Calculations on FeGaGe (P4/nmm) with vdW-DF3-opt1 yield a theoretical band gap of 0.0 eV. Calculations on rhombohedral intermetallic Ru2CoAl4 (R-3m) (uniaxially strained by +2% along [11-20]) with HSE06 yield a theoretical band gap of 0.0 eV. Calculations on orthorhombic GaAlN2 (gallium aluminum nitride) (Pmc21) (under biaxial strain of -3% in the (001) plane, other dimensions fixed) with DD-RSH-CAM yield a theoretical band gap of 5.4 eV. With vdW-DF2, we obtain for Pb2Sn2Se3Te (Cm) a theoretical band gap of 0.7 eV. Calculations on Ni2C (P-62m) (on the lattice of Ni2B) with PBEsol yield a theoretical band gap of 0.0 eV. With N12-SX, we obtain for cubic intermetallic IrGa2 (Fm-3m) a theoretical band gap of 0.0 eV. Calculations on cubic MgBa2SeO6 (Fm-3m) with HSEsol+SOC yield a theoretical band gap of 2.8 eV. Calculations on trigonal Pb4Ge3Sn (P3m1) with HSE06 yield a theoretical band gap of 0.0 eV. Calculations on orthorhombic RuNiGaSi (ruthenium nickel gallium silicide) (Pmmm) with HSE06 yield a theoretical band gap of 0.0 eV. Calculations on monoclinic Ca3Sr3GeO8 (C2/m) (biaxial ε∥ = +3%, (001) plane) with HSE06 yield a theoretical band gap of 3.5 eV. Calculations on monoclinic CuCdGaS3 (copper cadmium gallium sulfide) (Cm) with HISS yield a theoretical band gap of 2.0 eV. With SOGGA11, we obtain for rhombohedral Al4InN2Sb3 (R3m) a theoretical band gap of 0.0 eV. With PBEsol, we obtain for tetragonal intermetallic PtAu2Zn (P4/mmm) a theoretical band gap of 0.0 eV. Calculations on orthorhombic intermetallic WTaRuNi (Pmmm) (in the unit cell of WMoRuNi) with SCAN yield a theoretical band gap of 0.0 eV. With TASK, we obtain for CdMg3ZnS2Te3 (Cm) (-2.4% biaxial strain in the (001) plane, other dimensions held) a theoretical band gap of 2.8 eV. With rev-vdW-DF2, we obtain for orthorhombic intermetallic Mg2CdPd3Zn2 (Immm) a theoretical band gap of 0.0 eV.